Simulation summary

Task: estimate the PBE result for LuGaAl2O6 [R3] (+2.4% biaxial strain in the (10-10) plane, other dimensions held) (remark: doubtful).
Answer: directionally averaged hole effective mass (harmonic mean) 3.284 m0

Task: estimate the SCAN result for trigonal In5ScN6 (indium scandium nitride) [P31m, no. 157].
Answer: directionally averaged hole effective mass (harmonic mean) 0.410 m0